DFT results

compound	symmetry	case	functional	remark	lowest eigenvalue of the saddle-point elastic dipole tensor relative to the orientation-averaged ground state (positive for lattice expansion) [eV]	intermediate principal component of the activation elastic dipole, saddle point minus orientation-averaged ground state (positive if it expands the crystal) [eV]	max. principal value of the migration dipole tensor, transition state minus orientational average of the ground state (> 0 for expansion) [eV]
rocksalt zirconium mononitride	Fm3̄m, cubic	diffusion of interstitial H, path: the lowest for long-range travel	r2SCAN	not checked against measurements	-3.0	4.2	9.0